Ga on the In site in cubic In2O3 (S6-symmetric In site, charge +2) was studied in DFT (r2SCAN), where its d_Ga–O (2 nearest O) equals 1.88 Å, its distance between Ga and its 3rd closest O neighbor equals 1.91 Å, its d(Ga–O) for the 4th nearest O atom equals 2.07 Å, its d(Ga–O) for the 5th nearest O atom equals 2.10 Å and its d(Ga–O) for the 6th nearest O atom equals 2.43 Å. Within hybrid DFT (HSE06), Ga on the Mg site in B1 MgO (charge +1) is found to have a d_Ga–O (6 nearest O) of 2.03 Å and a Ga–O stretching force constant for the 6 nearest O neighbors of 2.1 eV/Å². Ga on the Al site in α-Al2O3 (charge -2, Ga relaxed off the site) was studied in DFT (r2SCAN), where its distance r(Ga–O) to the 3 nearest O atoms adjacent to Ga or to its site before relaxation equals 2.11 Å, its spring constant for stretching between gallium and each of the 3 closest oxygen atoms adjacent to it or to its initial position equals 3.8 eV/Å², its Ga–O distance (4th to 6th nearest O among the neighbors of Ga and of its initial site) equals 2.50 Å and its Ga–O stretching force constant for the 4th to 6th nearest O among the neighbors of Ga and of its initial site equals 0.5 eV/Å².